First-principles data

Crystal & Space group & Case & Theory & Result \\
\hline
SnCdLi & P6$_{3}$/mmc, no. 194 & point defect Zn$_{\mathrm{Sn}}$, 25% Zn & GGA-PBE & density of states within about 0.4 eV of the Fermi level 0.220 states/eV per atom \\
Cu3Au-type MnNi$_{3}$ & - & point defect Ga$_{\mathrm{Mn}}$, 1 in 8 & GGA-PBEsol & density of states within about 0.4 eV of the Fermi level 1.018 states/eV per atom; spin polarisation near the Fermi level 10.41 %; net spin moment of the cell 32.64 μB; largest spin moment on one atom 3.088 μB \\